Simulation summary

compound & space group & system & theory & calculated band gap [eV] \\
\hline
tetragonal Cs$_{2}$MgCl$_{4}$ & I4/mmm & lattice fixed to that of Cs$_{2}$CdCl$_{4}$ & r²SCAN & 5.33 \\